Simulation summary

When Ga–N bond cleavage in GaF₂(H₂O)-NHGa(OH)₂(H₂O) (a cluster model of GaN) by H₃PO₄ in aqueous solution (pathway with the entering group first bound to the metal, at 1 M etchant with 3 more explicit waters) is calculated with LC-ωPBE-D3(BJ)/SMD//B3LYP-D4 (remark: this method missed its lab check; the change with temperature is unreliable; the metal has fewer neighbors than in many solids, so may react far more easily than its film; the metal may hold too few waters; ωB97M-V's barriers on metals are below measured ones; forms with a further bridge, which can be much lower, were left out), the per-bond log10 TST rate (rate in s⁻¹) for 1 M etchant at T = 80 °C is 2.5 and the per-bond log10 TST rate (rate in s⁻¹) for 1 M etchant at T = 160 °C is 4.4.
When the aqueous cleavage of the Si-H bond of SiH2(NH2)-H (a cluster model of hydrogen-rich nitride or polysilazane) by HF (plus 3 explicit H2O, etchant conc. 1 M, proceeding associatively) is calculated with ωB97M-V/C-PCM//B3LYP-D4 (remark: this method missed its lab check; the change with temperature is unreliable; probably overstates the barrier, as another protonated group would leave first), the per-bond log10 TST rate (rate in s⁻¹) for 1 M etchant at T = 80 °C is -3.7.
We ran r2SCAN-D4/SMD//B3LYP-D4 on the aqueous oxidation of the Si-H bond of SiH-H on an edge of a ten-atom cage cut from silicon and capped with H, as on a (100) face (a cluster model of silicon) by peracetic acid with HF (extra explicit H2O: 3, etchant: 1 M and preassociated, oxidation: single-step) (remark: this method missed its lab check; the change with temperature is unreliable; another saddle is lower in this method) and found that its log10 of the pseudo-first-order Eyring rate constant per bond in s⁻¹ at 80 °C and 1 mol/L preassociated etchant is -0.7.
We ran r2SCAN-D4/SMD//B3LYP-D4 on aqueous-phase Hf–O bond breaking by H₃PO₄ in the Hf(OH)₃-OY(OH)₂(H₂O) cluster modelling doped or mixed-composition HfO₂ (pathway with the entering group first bound to the metal, at 1 M etchant with 3 more explicit waters) (remark: this method missed its lab check; the change with temperature is unreliable; the metal has fewer neighbors than in many solids, so may react far more easily than its film; the metal may hold too few waters; ωB97M-V's barriers on metals are below measured ones; forms with a further bridge, which can be much lower, were left out) and found that its per-bond log10 TST rate (rate in s⁻¹) for 1 M etchant at T = 80 °C is 5.6 and its per-bond log10 TST rate (rate in s⁻¹) for 1 M etchant at T = 160 °C is 6.9.
When the aqueous cleavage of the Al-N bond of AlF2(H2O)-NHAl(OH)2(H2O) (a cluster model of AlN) by acid hydrolysis with H3O⁺ (3 further explicit waters, etchant at 1 mol/L, hydrolysis) is calculated with r2SCAN-D4/SMD//B3LYP-D4 (remark: this method missed its lab check; the change with temperature is unreliable; the metal has fewer neighbors than in many solids, so may react far more easily than its film; the metal may hold too few waters; ωB97M-V's barriers on metals are below measured ones; forms with a further bridge, which can be much lower, were left out), the per-bond log10 TST rate (rate in s⁻¹) for 1 M etchant at T = 80 °C is 3.4 and the per-bond log10 TST rate (rate in s⁻¹) for 1 M etchant at T = 160 °C is 5.3.
We ran r2SCAN-D4/SMD//B3LYP-D4 on the Si(OSiH₃)₃-H + Br₂ reaction in water oxidizing the Si-H bond (cluster model of silicon's native oxide) (one-step oxidation, [etchant] = 1 M, 3 extra explicit H2O) (remark: this method missed its lab check; the change with temperature is unreliable) and found that its per-bond log10 TST rate (rate in s⁻¹) for 1 M etchant at T = 80 °C is 2.8.
When the aqueous cleavage of the Al-As bond of AlCl2(H2O)-AsH2 (a cluster model of AlAs) by HBr (3 further explicit waters, etchant at 1 mol/L, its parts already together, direct path with no adduct) is calculated with LC-ωPBE-D3(BJ)/SMD//B3LYP-D4 (remark: this method missed its lab check; the change with temperature is unreliable; another path, with a much lower barrier, may be taken instead; the metal has fewer neighbors than in many solids, so may react far more easily than its film; the metal may hold too few waters; ωB97M-V's barriers on metals are below measured ones), the log10 of the pseudo-first-order Eyring rate constant per bond in s⁻¹ at 80 °C and 1 mol/L preassociated etchant is 5.9.
When aqueous-phase scission of the titanium–oxygen bond in TiF₃-OTi(OH)₃ (a molecular model for TiO₂) by the HF₂⁻ ion (pathway with the entering group first bound to the metal, at 1 M etchant with 3 more explicit waters) is calculated with PBE0-D3(BJ)/SMD//B3LYP-D4 (remark: this method missed its lab check; the change with temperature is unreliable; the metal has fewer neighbors than in many solids, so may react far more easily than its film; the metal may hold too few waters; ωB97M-V's barriers on metals are below measured ones; forms with a further bridge, which can be much lower, were left out), the per-bond log10 TST rate (rate in s⁻¹) for 1 M etchant at T = 80 °C is 5.8.